DFT results

InGaZnO4 (amorphous, low density, 5.24 g/cm³), In atom (bonded to 5 O at 2.05 to 2.22 Å), defect-free, quenched sample 6 by HSE06 on r2SCAN geometries (remark: such values missed their lab check, which had only other elements; a learned potential made the glass) → C_Q (e²qQ/h) of ¹¹⁵In 163 MHz